First-principles data

hydrogen-passivated silicon (001) 2×1 surface having SB steps with rebonded edge atoms, reaction Si3H8(g) + H* → SiH3* + Si2H6(g) (exchange with a surface group; the molecule's Si atom gives one of its own H atoms to the leaving group, and takes the surface's) at a surface Si atom that is rebonded to a step, 4.73 nm² cell | transition-state theory on rev-vdW-DF2//r2SCAN+rVV10 (remark: not checked against measurements; a lower path may exist) | log10 of the rate constant of crossing the barrier in s⁻¹ (from the adsorbed state, 800 °C) 4.5 | log10 of the rate constant of crossing the barrier in s⁻¹ (from the adsorbed state, 1000 °C) 5.8